Simulation summary

orthorhombic Ag$_{7}$InZn$_{5}$ [Imm2] was studied in DFT-r2SCAN, where its hyperbolic window width equals 0.00 eV and its absorptive part ε$_{2}$ of the interband dielectric function averaged from 800 to 2500 nm equals 59.

monoclinic HfTe$_{4}$Ti [P2/m] was studied in r2SCAN+rVV10, where its elastic stiffness constant C$_{46}$ equals -5.1 GPa.

monoclinic S$_{8}$SrTa$_{4}$ [C2/m] was studied in DFT-r2SCAN, where its logarithmic volume derivative of the magnetic moment equals 0.61 and its incompressibility K equals 47.6 GPa.

rhombohedral CP$_{3}$Sc$_{8}$Te$_{3}$ [R$\bar{3}$m] was studied in DFT-r2SCAN, where its electronic DOS at the Fermi energy equals 0.78 per eV per atom.

orthorhombic CaO$_{6}$Pb$_{2}$Pt [Cmmm] was studied in DFT-r2SCAN, where its nearest-neighbour Pt–O distance equals 1.99 Å, its nearest-neighbour Pb–O distance equals 2.17 Å and its nearest-neighbour Ca–O distance equals 2.37 Å.

Cs3Pb2US6 [C2/m] was studied in r2SCAN+rVV10, where its ΔH$_{f}$ equals -1.35 eV atom⁻¹.

Within DFT-r2SCAN, monoclinic Ga$_{3}$V$_{8}$ [C2/m] is found to have an elastic stiffness constant C$_{44}$ of 119 GPa, an elastic stiffness constant C$_{55}$ of 78.0 GPa, an elastic stiffness constant C$_{66}$ of 115 GPa, an elastic stiffness constant C$_{15}$ of 2.3 GPa, an elastic stiffness constant C$_{25}$ of 12.6 GPa and an elastic stiffness constant C$_{35}$ of -10.2 GPa.

trigonal CsF$_{6}$RbTi [P312] was studied in DFT-r2SCAN, where its nearest-neighbour Ti–F distance equals 1.88 Å, its nearest-neighbour Rb–F distance equals 2.75 Å and its nearest-neighbour Cs–F distance equals 3.05 Å.

tetragonal AsHfSb [P4/nmm] was studied in DFT-r2SCAN, where its density of states at the Fermi energy including spin-orbit interaction equals 0.41 per eV per atom.

ZrVB3 [Cmcm] was studied in DFT-r2SCAN, where its unscreened intraband plasma energy equals 3.30 eV, its lowest bare plasma energy over all polarisations equals 3.10 eV, its lowest bulk plasmon energy equals 22.12 eV, its solar energy absorption of an opaque layer equals 44 %, its luminous transmittance of a 10 nm thick film equals 24 % and its hyperbolic window width equals 0.00 eV.

Within DFT-r2SCAN, orthorhombic Ca$_{5}$Mg$_{6}$Sc [Immm] is found to have an EFG tensor eigenvalue V$_{zz}$ for Sc of 0.53 ×10²¹ V/m², a η of the EFG at Sc of 0.84, a Sc NQCC (absolute value) of 2.84 MHz and a highest ν$_{NQR}$(Sc) of 0.563 MHz.

orthorhombic S$_{3}$SrTa [Pnma] was studied in DFT-r2SCAN, where its Ta 5d orbital occupancy per atom equals 3.7, its S 3p orbital occupancy per atom equals 4.8 and its E$_{F}$-referenced center of mass of the occupied S 3p partial DOS equals -3.94 eV.

Within r2SCAN+rVV10, trigonal Cl$_{7}$Nb$_{3}$Te [P$\bar{3}$m1] is found to have a Cl 3p orbital occupancy per atom of 5.3 and a barycentre of the filled part of the Cl 3p band referenced to the valence band edge E$_{v}$ of -4.36 eV.

Within DFT-r2SCAN, orthorhombic SbSc$_{5}$ [Cmmm] is found to have a μ_0M_s of 0.28 T and a spin polarization of the density of states at the Fermi level of 30 %.

triclinic C$_{15}$H$_{15}$NO$_{4}$S [P$\bar{1}$] was studied in DFT-HSE06, where its theoretical bandgap energy equals 3.94 eV.

monoclinic Au$_{4}$HfMg [C2/m] was studied in DFT-r2SCAN, where its modulus of elasticity in shear equals 46.9 GPa, its elastic modulus (E) equals 126 GPa, its Poisson's ratio σ equals 0.34, its ρ equals 15.3 g/cm3, its incompressibility K equals 132 GPa and its universal anisotropy index (5G_V/G$_{R}$ + K$_{V}$/K$_{R}$ − 6) equals 1.9.

Within DFT-r2SCAN, SrRhPt [Imma] is found to have a Bader volume averaged over Sr sites of 16.5 Å3, a Bader volume averaged over Rh sites of 19.6 Å3 and a Bader volume averaged over Pt sites of 21.9 Å3.

trigonal AlGa$_{10}$Mg$_{6}$ [P$\bar{3}$1m] was studied in DFT-r2SCAN, where its volume-normalised absorption cross-section of a small spherical particle in water over 400–700 nm equals 5.1 μm²/μm³ and its volume-normalised absorption cross-section of a small spherical particle in water over 700–1350 nm equals 1.3 μm²/μm³.

triclinic NH$_{4}$B$_{6}$PO$_{10}$(OH)$_{4}$·H$_{2}$O [P$\bar{1}$] was studied in r2SCAN+rVV10, where its P 3p orbital occupancy per atom equals 1.1, its barycentre of the filled part of the P 3p band referenced to the valence band edge E$_{v}$ equals -5.98 eV, its O 2p orbital occupancy per atom equals 4.9 and its barycentre of the filled part of the O 2p band referenced to the valence band edge E$_{v}$ equals -3.08 eV.

orthorhombic BiO$_{7}$Sm$_{3}$ [Cmcm] was studied in DFT-r2SCAN, where its nearest-neighbour Bi–O distance equals 2.08 Å and its nearest-neighbour Sm–O distance equals 2.28 Å.

Within DFT-r2SCAN, monoclinic Bi$_{2}$Mg$_{8}$Pd [C2/m] is found to have a theoretical bandgap energy of 0.00 eV.

Within DFT-HSE06, orthorhombic CuF$_{5}$K [Imma] is found to have a theoretical bandgap energy of 2.37 eV.

rhombohedral Ce$_{3}$Rb$_{3}$S$_{8}$Zr [R$\bar{3}$m] was studied in r2SCAN+rVV10, where its m*$_{DOS}$ (electrons) equals 0.69 m0, its electron effective density of states (Nc) at 300 K equals 1.4e+19 cm⁻³, its energy offset of the next same-spin conduction band equals 0.25 eV, its absolute energy difference between the majority- and minority-spin conduction band edges equals 0.03 eV, its density-of-states mass m$_{d}$* for holes equals 17 m0 and its effective DOS N$_{v}$ (T = 300 K) equals 1.8e+21 cm⁻³.

ScHfCuZn [P4mm] was studied in DFT-r2SCAN, where its unscreened intraband plasma energy equals 3.54 eV, its lowest bare plasma energy over all polarisations equals 3.37 eV, its lowest bulk plasmon energy equals 13.86 eV, its solar energy absorption of an opaque layer equals 47 %, its luminous transmittance of a 10 nm thick film equals 30 % and its hyperbolic window width equals 0.00 eV.

Mg4Sn5 [I4/mmm] was studied in DFT-r2SCAN, where its Bader volume averaged over Mg sites equals 8.8 Å3 and its Bader volume averaged over Sn sites equals 36.5 Å3.

BiIn2RuO8 [Cmmm] was studied in DFT-r2SCAN, where its electron effective mass along b equals 4.3 m0, its electron effective mass along the a axis equals 4.7 m0 and its effective mass of electrons along the crystallographic c axis equals 49 m0.

Zn5GaAl6 [P2/m] was studied in DFT-r2SCAN, where its product of resistivity and electron mean free path along the least favourable axis equals 7.19 ×10⁻¹⁶ Ω m².

Within r2SCAN+rVV10, tetragonal AsInS$_{4}$ [I$\bar{4}$] is found to have an E(VB) − E(VB−1) of 0.26 eV.

Within DFT-r2SCAN, orthorhombic O$_{2}$Ti [Pbcn] is found to have a m*$_{DOS}$ (electrons) of 2.4 m0, an electron effective density of states (Nc) at 300 K of 9e+19 cm⁻³, a spacing of the two lowest CBs of 0.00 eV, a hole effective mass of 3.5 m0, a density-of-states mass m$_{d}$* for holes of 3.9 m0 and an effective DOS N$_{v}$ (T = 300 K) of 1.9e+20 cm⁻³. Measurements on O2Ti (anatase, I41/amd) find a hole mass of 0.8 m_e (298 K).

Within DFT-r2SCAN, tetragonal Cu$_{2}$EuSi$_{2}$ [I4/mmm] is found to have a max. atomic-sphere spin moment m$_{s}$ of 6.66 Bohr magnetons.

Ti3IrS6 [R-3] was studied in DFT-r2SCAN, where its Ti 3d orbital occupancy per atom equals 2.8, its E$_{F}$-referenced center of mass of the occupied Ti 3d partial DOS equals -3.22 eV, its Ir 5d orbital occupancy per atom equals 7.6, its E$_{F}$-referenced center of mass of the occupied Ir 5d partial DOS equals -3.74 eV, its S 3p orbital occupancy per atom equals 4.5 and its E$_{F}$-referenced center of mass of the occupied S 3p partial DOS equals -4.39 eV.

monoclinic C$_{3}$In$_{3}$Ta$_{4}$Ti$_{2}$ [C2/c] was studied in DFT-r2SCAN, where its nearest-neighbour Ta–C distance equals 2.15 Å, its nearest-neighbour Ti–C distance equals 2.15 Å and its nearest-neighbour Ti–In distance equals 3.00 Å.